Calculated properties

At the rev-vdW-DF2 level, CoH(PF$_{3}$)$_{4}$ on Co/Si-terminated CoSi(100) at an initial Co adatom coverage of 20.5 × 10¹⁴ cm⁻² (cell cross-section 1.56 nm^2) (remark: it may split as it lands) shows a r(Co–H) within the adsorbate of 1.75 Å.